Calculated properties

- a-SiO$_2$ with OH:Si = 1:6 (Si$_{36}$O$_{75}$H$_6$ cell), reaction Si-O + H2 → Si-H + H-O of one molecule with one Si-O bond, local geometry of one site selected for a low transition state: Si–O 1.63 Å, Si–O–Si 138°, 4 O nearest neighbours at the attacked Si, 2 Si at the leaving O: r²SCAN+rVV10 (remark: not checked against measurements; the glass is a bond-switching model) initial-state energy (molecule next to the bond) referenced to the free gas and the bare glass -0.11 eV
- H-containing amorphous SiBCN (8 at.% H, simulated as Si$_{28}$B$_{24}$N$_{54}$C$_8$H$_{10}$), reaction B-C + H2 → B-H + H-C of one molecule with one B-C bond, for one 1.72 Å bond picked to give a low-energy transition state, where C bonded to 4 B (at 87°, 109° and 119° to the bond) is displaced from B bonded to 1 N and 2 C: r²SCAN on r²SCAN+rVV10 geometries (remark: not checked against measurements; the glass is a bond-switching model; this glass's gap and easiest reactions may be those of defects) initial-state energy (molecule next to the bond) referenced to the free gas and the bare glass -0.06 eV
- hydrogenated a-SiCN containing 21 atom % H (Si$_{46}$N$_{32}$C$_{26}$H$_{28}$ supercell), reaction Si-C + NH3 → Si-NH2 + H-C of one molecule with one Si-C bond, one representative site: d(Si–C) = 1.91 Å, attacked Si neighbors 2 N + 2 C, leaving C neighbors 4 Si, ∠Si–C–Si = 98°, 118°, 137° from this bond: r²SCAN on r²SCAN+rVV10 geometries (remark: not checked against measurements; the glass is a bond-switching model; this glass's gap and easiest reactions may be those of defects) initial-state energy (molecule next to the bond) referenced to the free gas and the bare glass -0.26 eV
- hydrogenated amorphous silicon-carbon alloy (a-SiC:H) with 42 at.% H (model composition Si$_{40}$C$_{44}$H$_{60}$), reaction Si-H + HF → Si-F + H2 of one molecule with one Si-H bond, for a single site chosen for its low-energy product, bond length 1.5 Å, the Si under attack bound to 1 H and 3 C and the departing H to 1 Si: PBE0-D3(BJ) on r²SCAN+rVV10 geometries (remark: not checked against measurements; the glass is a bond-switching model) initial-state energy (molecule next to the bond) referenced to the free gas and the bare glass -0.36 eV